formula	space group	case	functional	V/N [Å³ per atom]
ordered In$_{2.5}$Ga$_{0.5}$S$_4$	I$\bar{4}$	2 GPa	r2SCAN+SOC	22.4